First-principles data

Ni2PtPdFe2Co2 (P2/m, #10) was studied in EAM (force field), where its ΔE_mix vs. P2/m CoFePdNi and P2/m CoFePtNi equals 12.00 meV/atom.